Computed values

We ran DFT-r2SCAN on MgLaCu in P6̄2m and found that its lattice parameter a is 7.838 Å and its unit cell dimension c is 4.036 Å. Experiment gives it a = 7.732 Å (ZrNiAl type).

We ran DFT-PBEsol on an yttrium-on-lutetium substitution (Y(Lu)) (site 1 of 2) in LuBi₃O₆ in R3̄ (1 in 4) and found that its computed largest energy gap near the Fermi level is 2.098 eV and its computed E_LUMO − E_HOMO is 2.098 eV.

We ran DFT-HSE06 on the (11-20) surface of Mg8ScPt6 in R-3 (7.7 Å film) and found that its computed band gap is 0.0 eV.

We ran rSCAN on BaSr₃Sb₂O in I4mm and found that its computed band gap is 1.1 eV.